First-principles data

amorphous SiO₂ after drying, with exposed, strained Si and a free OH coverage of 1.4 per nm², reaction O-H* + HfCl4 → O-HfCl3* + HCl at a full inhibitor layer of aniline (bound by aniline → C6H6N* + H*; 1.4 per nm²), less one molecule per cell,, 1.45 nm² cell, gas at 10 Pa; transition-state theory on optB88-vdW//r2SCAN+rVV10 (remark: not checked against measurements; one patch of a glass that a learned potential made; the slab has a lower form; with estimated vibrations); log10 of the site-normalized net reaction rate in s⁻¹ at 150 °C, with competing channels neglected -0.2; log10 of the site-normalized net reaction rate in s⁻¹ at 250 °C, with competing channels neglected 1.4; log10 of the site-normalized net reaction rate in s⁻¹ at 350 °C, with competing channels neglected 1.1
amorphous Si3N4 with 4.3 NH2 and 4.3 NH per nm², reaction [C2H3O2]* + HfI4 → I* + [C2H3O2]HfI3 at a full inhibitor layer of acetic acid (bound by AcOH + NH2* → C2H3O2* + NH3; 4.3 per nm²), less one molecule per cell,, 1.16 nm² cell, gas at 10 Pa; transition-state theory on ωB97M-V//r2SCAN+rVV10 (remark: not checked against measurements; its edge-sharing tetrahedra may be unusually reactive; one patch of a glass that a learned potential made; the slab has a lower form; with estimated vibrations); log10 of the site-normalized net reaction rate in s⁻¹ at 150 °C, with competing channels neglected -20.0; log10 of the site-normalized net reaction rate in s⁻¹ at 250 °C, with competing channels neglected -13.6; log10 of the site-normalized net reaction rate in s⁻¹ at 350 °C, with competing channels neglected -9.3